First-principles data

Al6Mn2Zr3 [#59] by r2SCAN meta-GGA -> volume 17 Å³/atom
CaCuP [P-6m2] by r2SCAN meta-GGA -> volume 19 Å³/atom